Computed values

With r2SCAN+D3(BJ), we obtain for a Si_As center in Pt₅ZrAs [P4/mmm] (1 in 4) a density of states within about 0.4 eV of the Fermi energy of 0.366 states/eV per atom.
Calculations on Sn₂Ti [Fddd] with GAM yield a density of states within about 0.4 eV of the Fermi energy of 0.781 states/eV per atom.
With r2SCAN+SOC, we obtain for Zn₇Mg₂Sr₃ [C2/m] a density of states within about 0.4 eV of the Fermi energy of 0.475 states/eV per atom.
With r²SCAN, we obtain for Al₆CoSi₂ [P6̄2m] a density of states within about 0.4 eV of the Fermi energy of 0.220 states/eV per atom.